First-principles data

β-Ga2O3 (space group C2/m), Hf on Ga's site next to a vacancy of O, on the Ga site with 6 O neighbours at a mean 2.00 Å and the O site with 3 Ga neighbours at a mean 1.87 Å, net spin 1 μB at charge +2 and 0 μB at charge +1, in a metastable form at charge +2; hybrid DFT (HSE06) (remark: one charge is never the lowest (negative U); the pair isn't bound at some charges; the host also self-traps holes; such energies were too low in their lab check); vertical emission energy if radiative (hole capture at charge +1): 0.23 eV; vertical photoionization energy (hole release from charge +2): 2.98 eV
a free-standing (211) film of 5 cation layers cut from antipolar orthorhombic (Pbca) ZrO2, indexed on a 10.1 × 5.3 × 5.1 Å cell, at -3% biaxial strain, bare; r2SCAN+rVV10 (remark: not checked against measurements); spacing between cation layers 1 and 2 (counted from the surface, mean of both faces): 3.095 Å; spacing between cation layers 2 and 3 (counted from the surface, mean of both faces): 3.044 Å
Al_2 on Mo(110)-(2×1)-O (0.5 ML, threefold hollow sites), lowest-energy configuration found, surface reaction allowed; DFT (PBEsol) (remark: the same calculation in r2SCAN+rVV10 missed its lab check; it reacts with the surface, and a lower structure may well be missing); binding energy per atom against isolated adatoms (positive if bound): 0.49 eV; energy per atom relative to the bulk metal: -0.16 eV; binding energy per atom against free atoms (positive if bound): 3.97 eV
α-quartz SiO2(0001), first with 9.7 F per nm², then with 5.6 HF per nm² adsorbed on top, 1.44 nm² surface cell; r2SCAN+rVV10 (remark: a rebuilt layer, which a real surface needn't reach); mean Bader charge before the modification (lifted surface O bonded to 2 H of the added atoms): -1.68 e; mean Bader charge after the modification (lifted surface O bonded to 2 H of the added atoms): -1.21 e
adsorbate-free Si(001)-(2x1), band of the antisymmetric deformation of CH3 bonded to Ge (2 modes per cell) at the reacting site after the step GeH3CH3(g) → GeH2CH3* + H* (at the two atoms of one dimer (bare Si and bare Si)), cell area 2.4 nm²; r2SCAN+rVV10 (remark: not checked against measurements; the product may have lower forms); infrared intensity (per cell, field normal to the surface): 4.2 km/mol
Ru(0001), with a quarter layer of O in hcp hollows (2×2), band of the C-H stretch of CH3 bonded to C (the lower in wavenumber of 2 such; one mode per cell) at the reacting site after the step ZnEt2 → ZnEt* + Et*, 1.0 nm² cell; r2SCAN+rVV10 (remark: not checked against measurements; the product may have lower forms); infrared intensity (per cell, field normal to the surface): 11 km/mol
a-InGaZnO4 cooled at a rate of 270 × 10¹² K/s, O atom (neighbours Ga at 1.89 Å (which has 4 O), Zn at 1.99 Å (4 O), Zn at 2.02 Å (4 O), Ga at 2.08 Å (5 O)), undefected host, quenched structure no. 8, broadening width 1 eV, energies corrected to reproduce the experimental peak in ZnO; r2SCAN with a full core hole (remark: such values missed their lab check; a learned potential made the glass); onset of the O K-edge absorption (where the cross-section reaches 0.25 Mb): 532.60 eV; centroid of the O K-edge absorption (over 528 to 548 eV): 538.96 eV; peak energy of the O K-edge absorption (1st of 3 peaks): 534.9 eV; peak energy of the O K-edge absorption (2nd of 3 peaks): 538.0 eV; peak energy of the O K-edge absorption (3rd of 3 peaks): 541.0 eV
Cu (space group Fm-3m), adsorbed P* on the (111) facet, non-reconstructed (332) vicinal, 11.7 Å terraces separated by close-packed type-B steps with triangular microfacets, P at 7.6 Å intervals along the step, each binding 1 step-bottom, 2 step-edge and 2 terrace Cu; RPBE on rescaled PBEsol geometries (remark: not checked against measurements); energy relative to its best terrace site: -0.61 eV